aqueous conversion of [Ga(NO2)(H2O)5]²⁺ (octahedral, singlet, ligand bound by 1 O) to [Ga(NO2)(H2O)5]²⁺ (octahedral, singlet, ligand bound by 1 N), ligand, in any protonation state: nitrite; LC-ωPBE-D3(BJ)/SMD//B3LYP-D4 with no outer waters (remark: not checked against measurements); ΔG° at 25 °C: 16.6 kJ/mol
elementary step Ti(HBr)(NH)Br* → Ti(NH)Br* + HBr* on TiN(100) with mixed N/Ti termination; RPBE//rev-vdW-DF2 (remark: freeing the products takes more than this barrier; a reactant or product has no intact minimum); E$_{a}$ from the adsorbed reactant: 0.13 eV
otherwise clean Ge(001)-(2×1) surface, reaction H* + H* → H2(g) (recombinative desorption) at the two atoms of one dimer (Ge-H and Sn-H), lateral cell area of 2.56 nm²; r2SCAN+rVV10 (remark: the surface rearranged as it relaxed); d(H–H) at the TS (bond formed): 1.13 angstrom; TS bond length of the Ge–H bond that is cleaved: 1.67 angstrom; TS bond length of the Sn–H bond that is cleaved: 2.31 angstrom; lower limit of the transition-state imaginary frequency: 1156 cm^-1
amorphous In-Zn oxide (In:Zn = 1:3), O atom (bonded to 1 In and 3 Zn; 3.16 Å from the defect) at an O vacancy holding one H (charge -1; as H on metal; the missing O was bonded to 1 In and 3 Zn; nearest metals Zn at 1.5 Å, Zn at 1.7 Å, Zn at 1.8 Å, Zn at 2.6 Å and Zn at 2.9 Å); HSE06 on r2SCAN geometries (remark: such values missed their lab check; a learned potential made the glass; metals trap two of the electrons, and in HSE06 such forms are almost never as stable as charge +1); ¹⁷O quadrupolar coupling constant C_Q: -0.93 MHz
amorphous HfO$_{2}$ with 6.7 OH/nm² after adsorption of 5.0 HCl/nm², removal of one surface atom as H2O(g), A = 1.20 nm² per surface cell; rev-vdW-DF2//r2SCAN+rVV10 (remark: not checked against measurements; a rebuilt layer, which a real surface needn't reach; an upper bound; one patch of a glass that a learned potential made); minimum removal energy over the sites sampled, any ligands coming from the surface: 0.73 eV
rhodium monosilicide in P2$_{1}$3, no. 198, random substitution of rhodium by silicon, 6.2 defects per 100 lattice sites, i.e. 12% of the Rh sublattice, static lattice, directionally averaged; r2SCAN + Kubo-Greenwood on PBEsol geometries (remark: not checked against measurements; may be somewhat high, as the method gives the perfect crystal a resistivity too; the host has few or slow carriers, so it may be off severalfold; the lattice partly rebuilt itself on relaxing; a cell changed shape, which a film might not allow; not fully relaxed); ρ$_{0}$: 287 μΩ-cm; ratio of residual resistivity ρ$_{0}$ to defect content: 46 μΩ cm per % of sites
ZnO (P63mc) with Ga on 6.25% of the Zn sites (2.6×10²¹ cm⁻³), periodic array of neutral dopants, at the undoped r2SCAN lattice, no spin-orbit coupling; LAK on r2SCAN geometries (remark: not checked against measurements); relative band velocity at E$_{F}$ (doped/undoped, with the dopant-array band-folding correction): 1; unfolded spectral weight at the Fermi level: 97 %; site-projected band weight on Ga (Fermi surface): 5.3 %; band weight on replaced host atom (undoped, at FS): 2.7 %
Si(100)-(2×1), with one Cl on each dimer atom, etch step (*Ge)SiCl3 + *Ge-Cl → *Ge-*Ge + SiCl4(g) (SiCl4 leaving, with a neighbour's Cl; once the site has reacted with 2 Cl2; Ge in place of three of the site's Si neighbours), 1.18 nm² cell; rev-vdW-DF2//r2SCAN+rVV10 (remark: r2SCAN+rVV10 missed its lab check on desorption; a better way to the gas may need less; includes the strain of a crowded layer; other bonds change too); desorption energy (E$_{des}$) of the gas-phase product: 0.12 eV
cubic boron nitride, phosphorus interstitial; HSE06 (remark: a lower state may be missing; a further charge may be stable; the guest may have taken a host atom's site; this method missed its lab check); highest thermodynamically stable charge state: 3 e
amorphous InZnO_x (In/Zn = 1/1), In atom (bonded to 6 O; 3.83 Å from the defect) at interstitial H (charge -1; as H on metal; nearest metals Zn at 1.6 Å, In at 1.9 Å, Zn at 2.4 Å, Zn at 2.7 Å and In at 2.8 Å); HSE06 on r2SCAN geometries (remark: such values missed their lab check, which had only other elements; a learned potential made the glass; usually not the lowest form at this charge); ¹¹⁵In C_Q: -251 MHz
O dangling bond (backed by one Si) near the interface of SiO2 on the polar faces of 4H-SiC, 3.3 Å into the amorphous SiO2 from interface 1, the Si face, (0001), of 4H-SiC against SiO2, total charge 0, reaction: O-H → bare O + H in a nearby bond; HSE06 (remark: one path at one site in one model; the bonds that change differ from those named; not checked against measurements); activation energy of the forward reaction: 2.81 eV; activation energy of the reverse reaction: 0.94 eV; reaction energy, ΔE: 1.87 eV
Cu$_{3}$Al in Pmmn, no. 59, off-stoichiometric with 0.2 at% extra Cu, axes chosen so that a < b; PBEsol + dilute-defect thermodynamics (remark: the same calculation in r2SCAN missed its lab check on diffusion in compounds); Q$_{eff}$ (E$_{f}$ + E$_{m}$) for diffusion via Al vacancies, ∥ a, 300 °C: 2.29 eV; Q$_{eff}$ (E$_{f}$ + E$_{m}$) for diffusion via Cu vacancies, ∥ a, 300 °C: 2.02 eV; effective activation energy for diffusion along a via the Cu antisite-vacancy pair at 300 °C (formation + migration): 2.08 eV; effective activation energy for Cu interstitial-mediated diffusion along the a axis at 300 °C (formation + migration): 3.22 eV
2H-WS2 in P63/mmc, Ni on W's site; r2SCAN+rVV10 (remark: this charge state isn't settled); nickel Bader net charge at a total defect charge of 0: 0.57 e; nickel Bader net charge at a total defect charge of -2: 0.56 e
beta-magnesium silver antimonide in P4/nmm, no. 129, structure optimized with r2SCAN; r2SCAN with spin–orbit coupling; G/A (ballistic) across (001): 0.0929 ×10¹⁵ S/m²; G/A (ballistic) across (100): 0.0977 ×10¹⁵ S/m²; G/A (ballistic) across (110): 0.108 ×10¹⁵ S/m²; G/A (ballistic) across (101): 0.104 ×10¹⁵ S/m²; G/A (ballistic) across (111): 0.110 ×10¹⁵ S/m²
a free-standing (100) film of 4 cation layers cut from antipolar orthorhombic (Pbca) Hf0.5Zr0.5O2, indexed on a 10.0 × 5.2 × 5.1 Å cell, Hf and Zr in alternate planes, bare; one-shot HSE06 on r2SCAN+rVV10 orbitals and geometries (remark: not checked against measurements; the k-mesh can miss a band edge); electron affinity E$_{vac}$ − E$_{C}$ (bulk E$_{C}$, avg. of both faces): 2.88 eV
GaAs in F-43m, ordered alloy with Zn on 1 of 8 Ga sites, neutral Ga7ZnAs8 cell of symmetry F-43m, in shear on (111) along [11-2], other stresses relaxed; r2SCAN; stored elastic energy under 21% shear deformation: 81.5 meV per atom; stored elastic energy under 24.5% shear deformation: 107.7 meV per atom; stored elastic energy under 28% shear deformation: 136.0 meV per atom; stored elastic energy under 31.5% shear deformation: 166.0 meV per atom; stored elastic energy under 35% shear deformation: 197.3 meV per atom; stored elastic energy under 38.5% shear deformation: 229.0 meV per atom
low-density amorphous InGaZnO$_{4}$ (5.53 g/cm³), 24 Zn atoms, no defects, quench #4; HSE06 on r2SCAN geometries (remark: such values missed their lab check; a learned potential made the glass); average magnitude of the ⁶⁷Zn quadrupole coupling constant C_Q over all Zn atoms: 23.9 MHz; site-averaged magnitude of the ⁶⁷Zn NMR quadrupolar coupling C_Q (22 sites with 4 O in the first coordination shell): 24.4 MHz
Ir in Fm-3m, free-standing 4.04 nm thick (100) film, 21 atomic layers, 300 K, current along [011], by projection on atomic spheres; r2SCAN (remark: a lower magnetic state may have been missed); G$_{layer}$/G$_{total}$ (ballistic, layer 1 from the top): 5.9 %; G$_{layer}$/G$_{total}$ (ballistic, layer 2 from the top): 4.7 %; G$_{layer}$/G$_{total}$ (ballistic, layer 3 from the top): 4.3 %; G$_{layer}$/G$_{total}$ (ballistic, layer 4 from the top): 4.7 %; G$_{layer}$/G$_{total}$ (ballistic, layer 5 from the top): 4.4 %; G$_{layer}$/G$_{total}$ (ballistic, layer 6 from the top): 4.5 %
the gas-phase reaction Al(EtCp)I2 → Al(CH3)I2 + cyclo[C(CH2)CHCHCHCH]; RPBE//PBE0-D3(BJ) (remark: not checked against measurements); reaction enthalpy at 298 K: 88.8 kJ/mol
zinc and silicon co-doped AlN, hexagonal BN-like polymorph with planarity enforced, 4.17% and 4.17% of cation sites respectively, fully relaxed, single Al$_{44}$Zn$_{2}$Si$_{2}$N$_{48}$ SQS; r2SCAN+rVV10; Bader charge of Al (average): 2.53 e; Bader charge of Zn (average): 1.16 e; Bader charge of Si (average): 3.16 e; Bader charge of N (average): -2.50 e
N on O's site in amorphous Ga-Zn oxide (Ga:Zn = 1:5), at an O site originally bonded to Ga at 1.82 Å, Zn at 1.96 Å, Zn at 2.02 Å, Zn at 2.38 Å; HSE06 (remark: a learned potential made the glass; not checked against measurements, and a related check on crystals missed; the RPA puts such levels lower in energy; one site in one model); (+/-) CTL below the CBM: 1.18 eV
[VO$_{2}$(C$_{6}$H$_{5}$O$_{2}$)(OH)]⁻ dissolved in water, tetrahedral, singlet, ligand bound by 1 phenolic O, protonated at phenolic O; ligand, in any protonation state: catecholate; ωB97M-V/SMD//B3LYP-D4 with no outer waters; HOMO energy: -8.162 eV; LUMO energy (may be a diffuse state): 0.602 eV; implicit-solvent free energy of solvation: -248.8 kJ/mol; dipole moment in the center-of-mass frame: 8.44 D
gas-phase reaction Zn(acac)2(AsH3) → Zn(acac)2 + AsH3, acac: acetylacetonato; PBE0-D3(BJ) (remark: a ligand is only loosely held); d(Zn-As) to the leaving ligand in the reactant: 3.904 angstrom; sum of Wiberg-Mayer bond orders to the leaving ligand: 0.00; QTAIM charge of the leaving ligand in the reactant: 0.00 e; vertical electronic dissociation energy (unrelaxed fragments): 19 kJ/mol
H-containing amorphous SiOCN (11 at.% H, simulated as Si$_{40}$O$_{40}$N$_{18}$C$_{10}$H$_{14}$), one Ne atom; PBE0-D3(BJ) on r2SCAN+rVV10 geometries (remark: not checked against measurements; the glass is a bond-switching model); dissolution energy at the most favourable site (referenced to the free gas, negative for binding, 5-cell median): -0.09 eV